Simulation summary

r²SCAN+rVV10 predicts that amorphous Te₄₁Se₃₆As₂₃ (remark: a learned potential made the glass) has a harmonic heat capacity at 500 K of 0.251 J g⁻¹ K⁻¹ and a harmonic heat capacity at 600 K of 0.252 J g⁻¹ K⁻¹. r²SCAN+rVV10 predicts that amorphous Ge14Se86 (remark: a learned potential made the glass) has a harmonic heat capacity at 500 K of 0.313 J g⁻¹ K⁻¹ and a harmonic heat capacity at 600 K of 0.315 J g⁻¹ K⁻¹. r2SCAN meta-GGA gives Al₄₀Ca₆₀ glass (remark: a learned potential made the glass; this method failed its lab check) a total thermal conductivity λ at T = 100 K of 1.38 W/mK, a total thermal conductivity λ at T = 150 K of 1.95 W/mK, a total thermal conductivity λ at T = 200 K of 2.50 W/mK, a total thermal conductivity λ at T = 250 K of 3.04 W/mK, a total thermal conductivity λ at T = 400 K of 4.65 W/mK and a total thermal conductivity λ at T = 500 K of 5.74 W/mK. r²SCAN+rVV10 predicts that amorphous GeO₂-PbO-Al₂O₃ (molar ratio 53.8:38.7:7.5) (remark: a learned potential made the glass) has a Born effective charge averaged over Al atoms of 2.76 e, a Born effective charge averaged over Ge atoms of 3.39 e, a Born effective charge averaged over O atoms of -1.99 e and a Born effective charge averaged over Pb atoms of 2.89 e. r²SCAN+rVV10 gives amorphous Te₈₈Se₇Ge₅ (remark: a learned potential made the glass) a density d of 5.63 g/cm³. r²SCAN+rVV10 predicts that amorphous HfO₂-TiO₂ (35 mol% TiO₂, balance HfO₂) (remark: a learned potential made the glass) has a harmonic heat capacity at 100 K of 0.133 J g⁻¹ K⁻¹, a harmonic heat capacity at 150 K of 0.205 J g⁻¹ K⁻¹, a harmonic heat capacity at 200 K of 0.263 J g⁻¹ K⁻¹, a harmonic heat capacity at 250 K of 0.306 J g⁻¹ K⁻¹, a harmonic heat capacity at 300 K of 0.338 J g⁻¹ K⁻¹ and a harmonic heat capacity at 400 K of 0.379 J g⁻¹ K⁻¹. a learned potential gives amorphous Si₀.₄₉Y₀.₄₂Al₀.₀₉O₁.₅N₀.₁₇ a volumetric mass density of 3.737 g/cm³, a number density of atoms of 75.069 atoms/nm³ and a cation coordination number (average) of 5.120. HSE06 hybrid DFT predicts that molybdenum on the silicon site in amorphous N₁₈.₁₈O₄₅.₄₅Si₃₆.₃₆ (avg. over sites) (remark: this method missed its lab check in oxides; a learned potential made the glass; HSE06 spreads holes too much in silica) has a vertical defect level above Ev, charge state +2 to +1 of 1.10 eV, a vertical trap depth below the conduction band edge for q = +2 → +1 of 4.36 eV, a vertical defect level above Ev, charge state +1 to 0 of 2.80 eV, a vertical trap depth below the conduction band edge for q = +1 → 0 of 2.65 eV, a vertical defect level above Ev, charge state 0 to +1 of 0.72 eV and a vertical trap depth below the conduction band edge for q = 0 → +1 of 4.73 eV.